Simulation summary

ωB97X-D3(BJ) run on gaseous PhPO3H2, name: phenylphosphonic acid finished: most positive Hirshfeld fragment charge of any CH unit = 0.04 e